DFT results

| Formula | Space group | Case | Method | Remark | Result |
|---|---|---|---|---|---|
| single gas-phase pair of neutral C and Cd atoms | - | lowest electronic state located, positive if the negative end points away from Cd | scalar-relativistic r²SCAN | - | dipole moment (0.45 Å apart) -0.82 D; dipole moment (0.5 Å apart) -3.96 D; dipole moment (0.6 Å apart) -2.38 D; dipole moment (0.7 Å apart) -2.08 D; dipole moment (0.8 Å apart) -1.76 D; dipole moment (0.9 Å apart) -1.29 D |
| formation of the H⁺ fragment ion from gaseous SiHClI⁺ by neutral loss of SiClI | - | - | ωB97M-V//ωB97X-D3(BJ) | not checked against measurements | dissociation energy at 0 K 7.89 eV |
| gaseous TeO⁻ | - | doublet, anion of: tellurium monoxide | ωB97X-D3(BJ) | - | Te-O distance 1.879 Å |
| Pca2₁ Hf0.5Zr0.5O2 with 3.12% Ba on cation sites, compensated by vacancies on 1.56% of O sites | - | zero pressure, single Zr16Hf15BaO63 SQS realization, lowest switching path found with all atoms free to move independently, 32 f.u. | HSE06 on r²SCAN+rVV10 geometries | not checked against measurements | switching barrier 62.1 meV per formula unit |
| amorphous TiO2 with 4.1×10¹⁴ OH/cm² | - | tetrakis(dimethylamido)titanium adsorbed, 1.46 nm² surface unit cell, gas-phase pressure of 10 Pa | transition-state theory on HSE06-D3(BJ)//r²SCAN+rVV10 | not checked against measurements; one patch of a glass that a learned potential made | log10 of the equilibrium fractional coverage by the intact molecule, ignoring reactions (250 °C) -3.5 |
| β-Si3N4 | P6_3/m, hexagonal | Fe_Si defect, charge state -2, 4 unpaired electrons, free-carrier scattering neglected, defect concentration 1 × 10²⁰ cm⁻³ | r²SCAN + T-matrix and Boltzmann transport | this method missed its lab check on dopants that give free carriers; the defect's scattering is probably a little low; leaves out scattering by the defect's spin or reorientation; this method makes the pure crystal's conductivity far too high | mean phonon-defect scattering rate from the force-constant change alone (2 THz) 1.7 ns⁻¹; mean phonon-defect scattering rate from the force-constant change alone (3 THz) 25 ns⁻¹; mean phonon-defect scattering rate from the force-constant change alone (4 THz) 170 ns⁻¹; mean phonon-defect scattering rate from the force-constant change alone (6 THz) 220 ns⁻¹; mean phonon-defect scattering rate from the force-constant change alone (8 THz) 180 ns⁻¹; mean phonon-defect scattering rate from the force-constant change alone (12 THz) 140 ns⁻¹ |
| the gas-phase protolysis Ni(CH2CHCH2)Cp + HCl → NiCpCl + CH3CHCH2 | - | - | ωB97M-V//ωB97X-D3(BJ) | this method missed its lab check on activation energies; a lower saddle may exist | activation enthalpy at 298 K (from separated reactants, singlet path) 83.7 kJ/mol |
| gas-phase reaction Ta(NEt)Et3 → Ta(NEt)HEt2 + C2H4 | - | - | transition-state theory on r²SCAN-D4//ωB97M-V | not checked against measurements; the saddle lies below the separated products | log10 of the high-pressure rate constant in s⁻¹ (200 °C) -1.5; log10 of the high-pressure rate constant in s⁻¹ (300 °C) 0.9; log10 of the high-pressure rate constant in s⁻¹ (400 °C) 2.6 |
| bare Cu(111) | - | Cl atom (bonded to B) of intact adsorbed BCl2, coverage 1.14 per nm² | PBEsol ΔSCF on r²SCAN+rVV10 geometries | its lab check passed, but had no case like this | core-level Cl 2p3/2 binding energy (from the Fermi level, calibrated to one measured line) 199.07 eV |
| removal of one fluorine atom from an isolated CF3CHF molecule to leave CF3CH | - | parent molecule: 1,2,2,2-tetrafluoroethyl radical | B2GP-PLYP-D3(BJ)//ωB97X-D3(BJ) | not checked against measurements | bond dissociation energy at 0 K 5.12 eV |
| MoOCl4 on α-cristobalite SiO2(101) with 2.4 trimethylsiloxy and 2.4 OH groups per nm² | - | adsorbed without dissociation, 0.61/nm² | RPA@PBEsol//r²SCAN+rVV10 | not checked against measurements; one of several forms of this termination | adsorption energy (negative if bound) -0.39 eV |
| gas-phase protolysis Pt(acac)2 + HCOOH → Pt(HCOO)(acac) + Hacac | - | Hacac: acetylacetone (enol), acac: acetylacetonate | transition-state theory with Eckart tunneling on r²SCAN-D4//ωB97X-D3(BJ) | the same calculation in ωB97M-V missed its lab check on rates; part of the path wasn't followed, so the barrier may be higher | log10 of the rate constant in cm³ molecule⁻¹ s⁻¹ (100 °C, high-pressure limit) -21.1; log10 of the rate constant in cm³ molecule⁻¹ s⁻¹ (200 °C, high-pressure limit) -19.7; log10 of the rate constant in cm³ molecule⁻¹ s⁻¹ (300 °C, high-pressure limit) -18.7; log10 of the rate constant in cm³ molecule⁻¹ s⁻¹ (400 °C, high-pressure limit) -18.0 |
| gas-phase protolysis CoCp(CO)2 + HCOOH → Co(HCOO)(CO)2 + CpH | - | - | PBE0-D3(BJ)//ωB97X-D3(BJ) | the same calculation in ωB97M-V missed its lab check on activation energies; the saddle lies below the separated products | activation enthalpy at 298 K (from separated reactants, triplet path) 54.1 kJ/mol |
| bare Co(0001) substrate | - | ordered monolayer of the sulfonic acid C8H18O3S (R-SO3H → RSO3* + ½ H2, R = octyl), areal density 3.17 nm⁻², 1-molecule supercell | rev-vdW-DF2 | not checked against measurements | reaction energy per molecule (from the uncoated surface and the gas, negative if favourable) -1.83 eV; reaction energy per area (from the uncoated surface and the gas, negative if favourable) -5.8 eV/nm²; work function of the uncoated surface 5.23 eV |
| tetragonal TiAl | P4/mmm, tetragonal | free-standing wire, 0.85 nm across and running along [100],, indices of the four-atom cell, 14 atoms per repeat, as Al7Ti7 | r²SCAN | magnetic here, unlike the bulk, perhaps spuriously | largest atomic magnetic moment 1.46 μB; lowest atomic magnetic moment (negative if opposed to the largest) -0.53 μB; net sum of the atomic magnetic moments (per 14-atom cell) 5.15 μB |
| orthorhombic Si2N2O | Cmc2_1, orthorhombic | B_Si defect, charge 0, spin 1/2, about C1 symmetry, nucleus: O with 2 Si at 1.62 to 1.64 Å, 2.77 Å from the atom with the most spin | PBEsol on HSE06 geometries | - | isotropic ¹⁷O hyperfine coupling a -2.30 MHz; axial ¹⁷O hyperfine coupling b (A∥ = a + 2b) -3.93 MHz; quadrupole coupling eQVzz/h of ¹⁷O -5.17 MHz; net spin on the atom (in its Voronoi cell) 0.023 electrons |
| CH2C(CH2)NCCHN* decomposition to CH2C(CH2)NC* + HCN* on an Ni-terminated δ-Ni2Si(100) slab with axes labelled so that b < a < c | - | - | rev-vdW-DF2 | - | C-C distance in the transition state (breaking bond) 1.93 Å; magnitude of the transition state's imaginary frequency (rigid slab) 347 cm-1; net Bader charge on the adsorbate in the transition state -0.86 e; zero-point correction to the forward barrier -0.11 eV |
| tetragonal Pt2Si | I4/mmm, tetragonal | substitutional N (N_Si) in the off-centre configuration | PBEsol | not checked against measurements | formation energy relative to that of N's most stable site (extreme Pt-rich limit, where a native defect costs no energy) 0.14 eV; formation energy relative to that of N's most stable site (extreme Si-rich limit, where a native defect costs no energy) 4.71 eV; formation energy relative to that of N's most stable site (chemical potentials midway between their two extremes) 2.39 eV |
| the reaction AlH3I* → AlH3* + I* on Al-terminated Al3Ta(110) | - | - | harmonic transition-state theory on optB88-vdW//rev-vdW-DF2 | the same calculation in rev-vdW-DF2 missed its lab check on barriers | log10 of the forward rate constant in s⁻¹ (200 °C) 11.8; log10 of the forward rate constant in s⁻¹ (300 °C) 12.0; log10 of the forward rate constant in s⁻¹ (400 °C) 12.2; log10 of the backward rate constant in s⁻¹ (300 °C, per site at unit coverages) 10.6 |
| a shorted capacitor of wurtzite ZnO (0001) between N-ended NbN(111) electrodes | - | 8 cation planes thick, rock-salt NbN strained to fit the film, abrupt single-domain model | RPBE on r²SCAN+rVV10 geometries | not checked against measurements; an electrode reconstructed; sensitive to the k-mesh; carriers spilled into the film in r2SCAN+rVV10, so barriers and fields reflect a pinned band edge, not the interface | out-of-plane electric field in the film (negative if it opposes the polarization) 2.8 MV/cm |
| gaseous Al(CH3)ClF | - | p = 10 Pa, p(N2) = 100 Pa | unimolecular rate theory on ωB97M-V//PBE0-D3(BJ) | this method missed its lab check on main-group rates | log10 of an upper bound on the total one-step unimolecular decomposition rate in s⁻¹ (100 °C) -33.0; log10 of an upper bound on the total one-step unimolecular decomposition rate in s⁻¹ (200 °C) -22.3; log10 of an upper bound on the total one-step unimolecular decomposition rate in s⁻¹ (300 °C) -15.5; log10 of an upper bound on the total one-step unimolecular decomposition rate in s⁻¹ (400 °C) -10.8; temperature at which an upper bound on the total one-step unimolecular decomposition rate reaches 0.01 s⁻¹ 770 °C |
| low-density non-crystalline InGaZnO4 (mass density 4.75 g/cm³) | - | O atom (bonded to 1 In and 3 Zn at 2.04 to 2.12 Å), no defects, quench #4 | r²SCAN with semicore states | such values missed their lab check; a learned potential made the glass | quadrupole coupling C_Q of ¹⁷O 2.56 MHz |
| amorphous In-Ga oxide (In:Ga = 1:5) | - | O atom (neighbours Ga at 1.85 Å (which has 4 O), Ga at 1.89 Å (3 O), Ga at 1.96 Å (6 O); 3.03 Å from the defect) at an O vacancy (charge +1; the missing O was bonded to 3 Ga; nearest metals Ga at 1.6 Å, Ga at 1.8 Å, Ga at 2.1 Å, Ga at 3.2 Å and Ga at 3.9 Å) | LAK on r²SCAN geometries | not checked against measurements; a learned potential made the glass; this form is never the stable one in HSE06 | isotropic ¹⁷O hyperfine coupling -44.1 MHz; principal ¹⁷O hyperfine value (smallest in size) -31.6 MHz; principal ¹⁷O hyperfine value (middle in size) -31.6 MHz; principal ¹⁷O hyperfine value (largest in size) -69.0 MHz |
| silicon–chlorine bond hydrolysis in SiH3-Cl by liquid water | - | model with 3 extra explicit waters, reacting associatively in pure water | ωB97M-V/SMD//B3LYP-D4 | this method missed its lab check | Gibbs energy of the reactant complex relative to the separated reactants (25 °C) 20.1 kJ/mol; Gibbs energy of the intermediate relative to the separated reactants (adduct, 25 °C) 13.9 kJ/mol; Gibbs energy of the second transition state relative to the separated reactants (Si-Cl breaks and H transfer, 25 °C) 22.2 kJ/mol; Gibbs energy of the product complex relative to the separated reactants (25 °C) -3.2 kJ/mol |